{"compound": "KMnAlH6", "space_group": "P-6m2", "method": "r2SCAN meta-GGA", "electron effective mass m* [m₀]": 2.40}
{"compound": "(SOF3)(AsF6)", "space_group": "Pnma", "method": "r2SCAN+rVV10 shifted to the HSE06 gap", "direct-transition absorption onset at α = 1 × 10⁴ cm⁻¹ [eV]": 8.02, "theoretical onset–gap separation (E_onset − E_gap) [eV]": 0.69, "direct-transition absorption onset at α = 10 × 10⁴ cm⁻¹ [eV]": 9.75, "α_direct at λ = 589 nm [per μm]": 0.00, "ideal PCE at 0.5 μm absorber thickness (direct transitions only) [%]": 0.0}
{"compound": "Nb8Au", "space_group": "I4/mmm", "method": "r2SCAN meta-GGA", "ΔHf [eV atom⁻¹]": -0.07}
{"compound": "La2AlCrS6", "space_group": "P21/c", "method": "r2SCAN meta-GGA", "net magnetic moment μ [Bohr magnetons per atom]": 0.30}
{"compound": "C6H18O6P3RuS6", "space_group": "C2/c", "method": "r2SCAN+rVV10", "site-projected magnetic moment of Ru [μB]": 0.68}
{"compound": "C8H16N2O6S", "space_group": "C2/c", "method": "HSE06 hybrid DFT", "theoretical smallest valence-to-conduction band separation at the same k-point [eV]": 4.26, "theoretical fundamental gap including spin–orbit effects [eV]": 4.26}
{"compound": "HfCuGe", "space_group": "I4/mmm", "method": "r2SCAN meta-GGA", "magnitude of e²qQ/h at the Cu site [MHz]": 7.16, "highest NQR transition frequency for Cu [MHz]": 4.00, "main component Vzz of the EFG tensor at Ge [×10²¹ V/m²]": 5.62, "EFG asymmetry parameter η at the Ge site": 0.00, "magnitude of e²qQ/h at the Ge site [MHz]": 26.6, "highest NQR transition frequency for Ge [MHz]": 4.44}
{"compound": "Pt6CuGa", "space_group": "Fm-3m", "method": "r2SCAN meta-GGA", "electron occupation of the 4p subshell per gallium atom": 2.2, "mean energy of the filled gallium 4p states measured from the Fermi level [eV]": -4.99}
{"compound": "TaIrSi", "space_group": "P21/m", "method": "r2SCAN meta-GGA", "average Bader volume of Ta [Å^3]": 13.4, "average Bader volume of Ir [Å^3]": 19.6, "average Bader volume of Si [Å^3]": 11.3}
{"compound": "La2Ru7B8", "space_group": "P42/m", "method": "r2SCAN meta-GGA", "mean Bader charge on lanthanum atoms [e]": 1.60, "mean Bader charge on ruthenium atoms [e]": -0.18, "mean Bader charge on boron atoms [e]": -0.24}
{"compound": "AgCuF3", "space_group": "P21/c", "method": "r2SCAN shifted to the HSE06 gap", "nb(589 nm)": 1.76, "real part of the refractive index at 589 nm with the electric field 30° off the a axis": 1.78, "refractive index at 589 nm at 54° to the c axis": 1.85}
{"compound": "LiTbCu2P2", "space_group": "P-3m1", "method": "r2SCAN meta-GGA", "electron occupation of the 5d subshell per terbium atom": 2.3, "electron occupation of the 3d subshell per copper atom": 9.7, "mean energy of the filled copper 3d states measured from the Fermi level [eV]": -3.73, "electron occupation of the 3p subshell per phosphorus atom": 4.2, "mean energy of the filled phosphorus 3p states measured from the Fermi level [eV]": -4.02}
{"compound": "LaY2Ag", "space_group": "P4/mmm", "method": "r2SCAN meta-GGA", "distance between the nearest yttrium and silver atoms [Å]": 3.15, "distance between the nearest lanthanum and yttrium atoms [Å]": 3.67}
{"compound": "CaNp4O12", "space_group": "C2/m", "method": "r2SCAN meta-GGA", "density-of-states mass of conduction electrons [m₀]": 10, "effective density of states in the conduction band at 300 K [cm^-3]": 8.2e+20, "energy distance to the next-lowest conduction band with the same spin orientation [eV]": 0.00, "hole effective mass mp* [m₀]": 33, "density of states effective mass of holes [m₀]": 18, "Nv at 300 K [cm^-3]": 1.9e+21}
{"compound": "Rh2InAl", "space_group": "P4/mmm", "method": "r2SCAN meta-GGA", "real part of the dielectric function at 633 nm": 0.08, "ε″(633 nm)": 15}
{"compound": "Sr2Ni3AuSb4", "space_group": "P-4m2", "method": "r2SCAN meta-GGA", "volume-normalised absorption cross-section of a small spherical particle in water over 400–700 nm [μm²/μm³]": 21, "volume-normalised absorption cross-section of a small spherical particle in water over 700–1350 nm [μm²/μm³]": 8.7}
{"compound": "Pd2Au6Bi", "space_group": "C2/m", "method": "r2SCAN meta-GGA", "ΔHf [eV atom⁻¹]": -0.05}
{"compound": "CsAgZnI4", "space_group": "P21/m", "method": "r2SCAN+rVV10", "distance between the nearest zinc and iodine atoms [Å]": 2.59, "distance between the nearest silver and iodine atoms [Å]": 2.77, "distance between the nearest cesium and iodine atoms [Å]": 3.79}
{"compound": "Y2MnB10", "space_group": "Pbam", "method": "r2SCAN meta-GGA", "stiffness coefficient c11 [GPa]": 324, "stiffness coefficient c12 [GPa]": 145, "stiffness coefficient c13 [GPa]": 73.9, "stiffness coefficient c22 [GPa]": 332, "stiffness coefficient c23 [GPa]": 73.3, "stiffness coefficient c33 [GPa]": 424}
{"compound": "La2Cu4ZnAl3", "space_group": "P-4m2", "method": "r2SCAN meta-GGA", "mean atomic volume [Å3/atom]": 18.6}
{"compound": "GaSnO(BO3)", "space_group": "Pnma", "method": "r2SCAN meta-GGA", "hole effective mass along the c axis [m₀]": 1.0, "effective hole mass parallel to b [m₀]": 2.8, "a-axis hole effective mass [m₀]": 2.8}
{"compound": "ordered Sr0.5Ca0.5Ag", "space_group": "Pmma", "method": "r2SCAN meta-GGA", "450 nm reflectance [%]": 63, "550 nm reflectance [%]": 64, "633 nm reflectance [%]": 66, "650 nm reflectance [%]": 66}
{"compound": "Sr2CuRuO6", "space_group": "Cm", "method": "r2SCAN meta-GGA", "theoretical VBM–CBM gap [eV]": 0.33}
{"compound": "V4GeC2P", "space_group": "P-6m2", "method": "r2SCAN meta-GGA", "vanadium 3d density of states at the Fermi energy per eV per vanadium atom": 1.15, "germanium 4s density of states at the Fermi energy per eV per germanium atom": 0.047, "germanium 4p density of states at the Fermi energy per eV per germanium atom": 0.27, "carbon 2p density of states at the Fermi energy per eV per carbon atom": 0.085, "phosphorus 3p density of states at the Fermi energy per eV per phosphorus atom": 0.12}